Calculated properties

When the band of the bend of CH bonded to two C and Ru (mixed with the C-C stretch of CH bonded to two C and Ru; the 3rd highest in wavenumber of 5 such; 2 modes per cell) at the reacting site before the step O-Ru(C5H5)* + H2O + H2O → O-Ru(OH)* + CpH + H2O (earlier: RuCp2 binds at O-H and loses Cp as CpH) on SiO2(101) (α-cristobalite, 4.9 single silanols/nm²) (cell covering 1.6 square nanometres) is calculated with rev-vdW-DF2 (remark: such values missed their lab check in r2SCAN+rVV10), the harmonic wavenumber (intensity-weighted mean) is 1027 cm-1.
We ran rev-vdW-DF2 on the band of the Hf-O stretch of O bonded to Ga and Hf (mixed with the Ga-O stretch of O bonded to Ga and Hf; one mode per cell) at the reacting site after the step O-H* + HfCl4 → O-HfCl3* + HCl on a-InGaZnO4 with 6.9 surface OH sites per nm² (cell covering 1.2 square nanometres) (remark: such values missed their lab check in r2SCAN+rVV10; one small patch, and a learned potential made the glass; the product may have lower forms) and found that its harmonic wavenumber is 805 cm-1.
When a N-on-O substitution neighboring a Si-on-Ga substitution in β-gallium sesquioxide (charge 0, at a 4-fold site of O and a 4-fold site of Ga, Cs symmetry, local vibrational mode: the 2nd highest of 4) is calculated with r²SCAN (remark: its lab check passed, but had no case like this; may lie within the host's longitudinal optical band), the harmonic wavenumber is 841 cm-1 and the harmonic wavenumber (³⁰Si in place of ²⁸Si at the defect's Si) is 831 cm-1.
We ran rev-vdW-DF2 on the band of the O-H stretch of OH bonded to two Hf (one mode per cell) at the reacting site after the step O-H* + O-MoO2Cl* → (O)2MoO2* + HCl (earlier: MoO2Cl2 binds at O-H and loses Cl as HCl) on hydroxylated m-HfO2(-111) with 2.3 terminal and 2.3 bridging OH groups per nm² (cell covering 1.3 square nanometres) (remark: such values missed their lab check in r2SCAN+rVV10; other bonds also changed, which the equation doesn't show; the product may have lower forms) and found that its harmonic wavenumber is 3708 cm-1.
When a C-on-As substitution neighboring Li at an interstitial site in zinc-blende gallium monoarsenide (charge 0, C3v symmetry, local vibrational mode: the 3rd highest of 4, 2-fold degenerate) is calculated with PBEsol at r²SCAN's lattice, the harmonic wavenumber (64-site cell, one k-point) is 397 cm-1.
When the band of the Si-H stretch of SiH bonded to three Si (3 modes per cell) at the reacting site before the step Si-H* + Hf(NEt2)4 → Si-Hf(NEt2)3* + HNEt2 on H-terminated Si(100)-(2×1) (one H per dimer atom) (cell covering 1.2 square nanometres) is calculated with PBEsol, the harmonic wavenumber (intensity-weighted mean) is 2096 cm-1.
When F on N's site next to P on N's site in wurtzite GaN (P63mc) (charge +2, Cs symmetry, local vibrational mode: the 3rd highest of 4, in a phonon gap) is calculated with r²SCAN (remark: its lab check passed, but had no case like this), the harmonic wavenumber is 455 cm-1 and the harmonic wavenumber (72-site cell, one k-point) is 458 cm-1.
When N on O's site next to a vacancy of In in bixbyite In2O3 (Ia-3) (charge 0, C1 symmetry, local vibrational mode: the 2nd highest of 2, in a phonon gap) is calculated with r²SCAN (remark: its lab check passed, but had no case like this; may lie within the host's longitudinal optical band), the harmonic wavenumber is 268 cm-1.
When an O-on-As substitution neighboring H at an interstitial site in zinc-blende aluminium arsenide (F-43m, no. 216) (charge +2, Cs symmetry, local vibrational mode: the 3rd highest of 7, a bend or wag of H across its bond to O) is calculated with PBEsol at r²SCAN's lattice, the harmonic wavenumber (64-site cell, one k-point) is 557 cm-1.
We ran PBEsol at r²SCAN's lattice on a Mg-on-In substitution neighboring antisite P on the In sublattice in cubic indium monophosphide (F-43m, no. 216) (charge -1, C1 symmetry, local vibrational mode: the 2nd highest of 14 found about its light atoms) (remark: further local modes may be missing) and found that its harmonic wavenumber (64-site cell, one k-point) is 384 cm-1.
We ran r²SCAN+rVV10 on the band of the C-H stretch of CH3 bonded to Mo and Si (the lower in wavenumber of 2 such; 2 modes per cell) at the reacting site before the step Cl* + SiMe3* → SiMe3Cl (earlier: SiMe3Cl dissociates at its bond to Cl) on bare Mo(110) (1.1 nm² cell) (remark: such values missed their lab check in r2SCAN+rVV10) and found that its harmonic wavenumber (intensity-weighted mean) is 2595 cm-1, its anharmonic wavenumber (Morse estimate) is 2465 cm-1 and its harmonic wavenumber with D in place of H is 1896 cm-1.
We ran r²SCAN+rVV10 on the band of the S-H stretch of weakly hydrogen-bonded SH2 bonded to Zn (the 3rd highest in wavenumber of 4 such; one mode per cell) on ZB ZnS(110) at a coverage of 1 H2S per top-layer Zn (2/3 as H2S*, 1/3 as SH* + H*) (cell covering 1.2 square nanometres) and found that its harmonic wavenumber is 2343 cm-1 and its harmonic wavenumber with D in place of H is 1685 cm-1.